r2SCAN+rVV10 predicts that RbBiMgPdO$_6$ (P6$_3$22, no. 182) has a D$_{calc}$ of 5.15 g/cm3, a signed distance to the hull of all other phases (positive above) of 12 meV/atom and an energy of cohesion of 4.11 eV atom⁻¹.
r2SCAN meta-GGA gives LaGa$_2$H (P3m1, no. 156) a D$_{calc}$ of 6.46 g/cm3, a signed distance to the hull of all other phases (positive above) of -21 meV/atom, an energy of cohesion of 3.69 eV atom⁻¹ and a density of states at the Fermi energy of 0.03 per eV per atom.
In experiments on CaTe (B1, Fm-3m), the density is 4.33 g/cm³. In experiments on CaTe (Fm-3m), the cohesive energy is 662 kJ/mol (heats of formation). r2SCAN+rVV10 predicts that CsCl-type CaTe has a D$_{calc}$ of 4.70 g/cm3, a signed distance to the hull of all other phases (positive above) of 348 meV/atom and an energy of cohesion of 3.94 eV atom⁻¹.
r2SCAN+rVV10 predicts that SrSnF$_4$ (P4/nmm, no. 129) has a D$_{calc}$ of 5.10 g/cm3, a signed distance to the hull of all other phases (positive above) of 15 meV/atom and an energy of cohesion of 4.85 eV atom⁻¹.
Measurements on RbBiF4 (Fm-3m) find a density of 6.3 g/cm³. r2SCAN meta-GGA predicts that RbBiF4 (I41/amd) has a D$_{calc}$ of 5.92 g/cm3, a signed distance to the hull of all other phases (positive above) of 53 meV/atom and an energy of cohesion of 3.81 eV atom⁻¹.
r2SCAN+rVV10 gives TlHg$_2$SbTe$_4$ (P$\bar{3}$m1, no. 164) a D$_{calc}$ of 7.51 g/cm3, a signed distance to the hull of all other phases (positive above) of 27 meV/atom and an energy of cohesion of 2.26 eV atom⁻¹.
DFT (PBE) gives Tm$_3$Rh$_2$In$_4$ (P$\bar{6}$, no. 174) a D$_{calc}$ of 9.74 g/cm3, a signed distance to the hull of all other phases (positive above) of -34 meV/atom and a density of states at the Fermi energy of 0.61 per eV per atom.
DFT (PBE) gives Co$_2$Mn$_2$W$_3$O$_{13}$ (Cmm2, no. 35) a D$_{calc}$ of 2.69 g/cm3, a signed distance to the hull of all other phases (positive above) of 144 meV/atom and an energy of cohesion of 5.84 eV atom⁻¹.
r2SCAN meta-GGA gives Ti$_2$SbTe (P$\bar{3}$m1, no. 164) a D$_{calc}$ of 6.32 g/cm3, a signed distance to the hull of all other phases (positive above) of 45 meV/atom, an energy of cohesion of 4.20 eV atom⁻¹ and a density of states at the Fermi energy of 0.67 per eV per atom.
r2SCAN+D4 predicts that Ta$_2$NbBr$_7$ (I4/mmm, no. 139) has a D$_{calc}$ of 5.81 g/cm3 and a signed distance to the hull of all other phases (positive above) of 36 meV/atom.
r2SCAN+rVV10 predicts that SrBiO$_2$Cl (I4$_1$/amd, no. 141) has a D$_{calc}$ of 6.19 g/cm3, a signed distance to the hull of all other phases (positive above) of -54 meV/atom and an energy of cohesion of 4.60 eV atom⁻¹.
DFT (PBE) gives Ta3Fe2Si3 (Cmcm) a D$_{calc}$ of 11.00 g/cm3, a signed distance to the hull of all other phases (positive above) of 21 meV/atom, an energy of cohesion of 6.57 eV atom⁻¹ and a density of states at the Fermi energy of 0.65 per eV per atom.
r2SCAN+U+rVV10 predicts that MnRuBr$_6$ (C2, no. 5) has a D$_{calc}$ of 4.78 g/cm3 and a signed distance to the hull of all other phases (positive above) of -6 meV/atom.
r2SCAN meta-GGA gives SrPt$_2$Si$_2$ (P4/nmm, no. 129) (no spin) a D$_{calc}$ of 9.68 g/cm3, an energy of cohesion of 5.47 eV atom⁻¹ and a density of states at the Fermi energy of 0.41 per eV per atom.
When Nd2O3 (P-3m1) is measured, the density is 7.24 g/cm³ (293 K). DFT (PBEsol) predicts that B-type Nd2O3 (C2/m) has a D$_{calc}$ of 7.23 g/cm3.
DFT (PBE) predicts that Na$_4$LiAlO$_4$ (C2/c, no. 15) has a D$_{calc}$ of 2.42 g/cm3, a signed distance to the hull of all other phases (positive above) of 53 meV/atom and an energy of cohesion of 4.02 eV atom⁻¹.
r2SCAN meta-GGA gives KTi4C2O3 (P6_3/mmc) a D$_{calc}$ of 4.60 g/cm3, a signed distance to the hull of all other phases (positive above) of 27 meV/atom, an energy of cohesion of 6.37 eV atom⁻¹ and a density of states at the Fermi energy of 0.32 per eV per atom.
r2SCAN+rVV10 gives PbAlF$_5$ (C2/m, no. 12) a D$_{calc}$ of 6.45 g/cm3, a signed distance to the hull of all other phases (positive above) of 53 meV/atom and an energy of cohesion of 4.92 eV atom⁻¹.
DFT (PBE) gives full-Heusler Ru$_2$VGa a D$_{calc}$ of 9.84 g/cm3, an energy of cohesion of 5.83 eV atom⁻¹ and a density of states at the Fermi energy of 0.19 per eV per atom.
r2SCAN meta-GGA gives HfIrPtSn (P63/mmc) a D$_{calc}$ of 15.70 g/cm3, a signed distance to the hull of all other phases (positive above) of 143 meV/atom, an energy of cohesion of 6.30 eV atom⁻¹ and a density of states at the Fermi energy of 0.61 per eV per atom.
r2SCAN+U predicts that Ni$_2$MoO$_6$ (P$\bar{3}$1m, no. 162) has a D$_{calc}$ of 5.90 g/cm3, a signed distance to the hull of all other phases (positive above) of 168 meV/atom and a density of states at the Fermi energy of 0.49 per eV per atom.
r2SCAN meta-GGA predicts that Ca3TlN (Pm-3m) has a D$_{calc}$ of 4.75 g/cm3, a signed distance to the hull of all other phases (positive above) of 25 meV/atom, an energy of cohesion of 3.40 eV atom⁻¹ and a density of states at the Fermi energy of 0.57 per eV per atom.
r2SCAN meta-GGA gives BaTeO$_3$ (R3m, no. 160) a D$_{calc}$ of 5.99 g/cm3, a signed distance to the hull of all other phases (positive above) of 109 meV/atom and an energy of cohesion of 4.55 eV atom⁻¹.
r2SCAN+U gives Sr$_4$VSb$_3$O$_{14}$ (Pmc2$_1$, no. 26) a D$_{calc}$ of 5.59 g/cm3 and a signed distance to the hull of all other phases (positive above) of 56 meV/atom.
r2SCAN meta-GGA gives Y$_3$AsTe$_2$Cl$_2$ (Cmmm, no. 65) a D$_{calc}$ of 4.48 g/cm3, a signed distance to the hull of all other phases (positive above) of 42 meV/atom and an energy of cohesion of 4.79 eV atom⁻¹.
HSEsol gives Li$_4$LaBr$_5$ (R3m, no. 160) a D$_{calc}$ of 4.39 g/cm3 and a signed distance to the hull of all other phases (positive above) of 24 meV/atom.
r2SCAN meta-GGA gives Y$_3$MnAu$_5$ (R$\bar{3}$, no. 148) a D$_{calc}$ of 11.42 g/cm3, a signed distance to the hull of all other phases (positive above) of 16 meV/atom, an energy of cohesion of 4.45 eV atom⁻¹ and a density of states at the Fermi energy of 0.54 per eV per atom.
r2SCAN meta-GGA predicts that NaV3(BO3)2(CO3)2 (P-1) has a D$_{calc}$ of 3.63 g/cm3 and an energy of cohesion of 6.08 eV atom⁻¹.
r2SCAN meta-GGA gives NiIr3Si2 (P21/m) a D$_{calc}$ of 14.92 g/cm3, a signed distance to the hull of all other phases (positive above) of 54 meV/atom, an energy of cohesion of 6.41 eV atom⁻¹ and a density of states at the Fermi energy of 0.53 per eV per atom.
In the lab, HgSe (F-43m) shows a cohesive energy of 1.82 eV per atom (298 K). In the lab, HgSe (zincblende, F-43m) shows a density of 8.24 g/cm³. DFT (PBE) gives HgSe (Pnma) a D$_{calc}$ of 7.29 g/cm3, a signed distance to the hull of all other phases (positive above) of 54 meV/atom and an energy of cohesion of 1.56 eV atom⁻¹.
r2SCAN+rVV10 predicts that PtSeS (Pnma, no. 62) has a D$_{calc}$ of 8.03 g/cm3, a signed distance to the hull of all other phases (positive above) of 16 meV/atom and an energy of cohesion of 4.39 eV atom⁻¹.
r2SCAN meta-GGA gives β-BaZn2As2 (I4/mmm) a D$_{calc}$ of 6.02 g/cm3, an energy of cohesion of 2.96 eV atom⁻¹ and a density of states at the Fermi energy of 0.006 per eV per atom.